{"formula": "Rh", "sg": "Fm-3m", "case": "Rh migration by the vacancy mechanism, path: a nearest-neighbour hop", "xc": "r2SCAN meta-GGA", "remark": "the same calculation in PBEsol missed its lab check", "lowest principal value of the elastic dipole difference, saddle point minus orientation-averaged ground state (positive = expansive) [eV]": -0.4, "second-largest eigenvalue of the migration dipole tensor P_sad − ⟨Pgs⟩, ground state averaged over its orientations, positive sign for dilation [eV]": 2.6, "highest principal value of the activation elastic dipole tensor (saddle point minus orientation-averaged ground state, positive for expansion) [eV]": 13.7}
{"formula": "intermediate of the gas-phase reaction Hf(N(CH3)2)3Cp + HOSiH2OSiH2OH → Hf(OSiH2OSiH2OH)(N(CH3)2)3 + CpH", "case": "singlet, whose only reacting bonds are the old H-O and the new Hf-O and the new H-C, off the path; path: proton relay through the neighboring OH; second reactant: a molecular model of a pair of neighbouring silanols; surface modeled: silica", "xc": "r2SCAN-D4//ωB97X-D3(BJ)", "remark": "not checked against measurements", "enthalpy at 298 K with respect to the infinitely separated reactants [kJ/mol]": -78.2}
{"formula": "amorphous oxide with a metal composition of In:Ga:Zn = 5:1:3", "case": "O atom (bonded to 3 In; 3.42 Å from the defect) at an O vacancy (charge 0; the missing O was bonded to 3 In and 1 Zn; nearest metals In at 1.7 Å, In at 1.9 Å, Zn at 2.2 Å, In at 2.7 Å and In at 3.5 Å)", "xc": "LAK on r2SCAN geometries", "remark": "such values missed their lab check; a learned potential made the glass", "¹⁷O NMR quadrupolar coupling parameter C_Q [MHz]": 4.46}
{"formula": "SiFI3 adsorbed on Si/Ti-terminated Ti5Si3(0001)", "xc": "detailed balance with unit sticking on optB88-vdW//rev-vdW-DF2", "remark": "the same calculation in rev-vdW-DF2 missed its lab check on binding energies; some starts fell apart, so it may be short-lived", "log10 k_des (s⁻¹) at 200 °C": -4.5, "log10 k_des (s⁻¹) at 300 °C": -1.0, "log10 k_des (s⁻¹) at 400 °C": 1.5}
{"formula": "a-InGaZnO4 at a low density of 4.75 g/cm³", "case": "O atom (bonded to 1 In, 1 Ga and 1 Zn; 3.97 Å from the defect) at an O vacancy holding one H (charge +1; as H on metal; the missing O was bonded to 1 In, 1 Ga and 1 Zn; nearest metals In at 2.0 Å, Zn at 2.0 Å, Ga at 3.4 Å, In at 3.6 Å and Zn at 4.1 Å)", "xc": "r2SCAN meta-GGA", "remark": "such values missed their lab check; a learned potential made the glass", "¹⁷O NMR quadrupolar coupling parameter C_Q [MHz]": -5.89, "EFG asymmetry parameter η": 0.34}
{"formula": "Mo(PF3)3 on Si-terminated hexagonal MoSi2(10-11)", "xc": "rev-vdW-DF2", "remark": "this method missed its lab check", "formation energy referenced to solid Mo and gas-phase HF, PH3 and H2 [eV]": -7.36}
{"formula": "monoclinic hafnium oxide", "sg": "P21/c", "case": "interstitial Mo atom, +2 charge state, spin-1, near-Ci geometry", "xc": "r2SCAN on HSE06 geometries", "remark": "the ground state is unsure", "total hafnium spin population [electrons]": 0.03, "total molybdenum spin population [electrons]": 1.53, "total oxygen spin population [electrons]": 0.44}
{"formula": "the gas-phase ion-pair formation e⁻ + nHexNH2 → CH3CH2CH2CH2CH2CH2NH⁺ (rearranged) + H⁻ + e⁻", "case": "parent molecule: hexylamine", "xc": "CCSD(T)//ωB97X-D3(BJ)", "remark": "not checked against measurements", "thermochemical reaction threshold ΔE(0 K) [eV]": 8.66}